- gas-phase dissociation 1,3-C4H6⁺ → CH2CHCCH2 + H⁺, parent molecule: 1,3-butadiene: ωB97M-V//ωB97X-D3(BJ) (remark: not checked against measurements) dissociation energy at 0 K 8.89 eV
- the gas-phase dissociation AlHI⁺ → AlI⁺ + H: ωB97M-V//ωB97X-D3(BJ) (remark: not checked against measurements) dissociation energy at 0 K 3.14 eV
- gas-phase dissociation AsH2(OMe)⁺ → AsH2⁺ + OCH3: ωB97M-V//ωB97X-D3(BJ) (remark: not checked against measurements) dissociation energy at 0 K 2.91 eV
- gas-phase dissociation GaMe(SMe)⁺ → Ga(SMe) + CH3⁺: ωB97M-V//ωB97X-D3(BJ) (remark: not checked against measurements) dissociation energy at 0 K 4.52 eV
- the gas-phase dissociation MoCl3(NEtMe)⁺ → MoCl2(NEtMe)⁺ (rearranged) + Cl: ωB97M-V//ωB97X-D3(BJ) (remark: not checked against measurements) dissociation energy at 0 K 3.48 eV
- the gas-phase dissociation Zr(NMe2)3⁻ → Zr(NMe2)2 + NMe2⁻: ωB97M-V//ωB97X-D3(BJ) (remark: not checked against measurements; a ground state's spin is unsure; spin-contaminated; more diffuse functions might bind the anion more) dissociation energy at 0 K 3.46 eV
- cleavage of free C4H2⁺ into CHCC and CH with the charge remaining on CHCC, parent molecule: butadiyne: ωB97M-V//ωB97X-D3(BJ) (remark: not checked against measurements) dissociation energy at 0 K 7.92 eV
- the gas-phase dissociation VS2⁻ → VS + S⁻: ωB97M-V//ωB97X-D3(BJ) (remark: not checked against measurements; unsure, as CCSD(T) disagrees) dissociation energy at 0 K 4.45 eV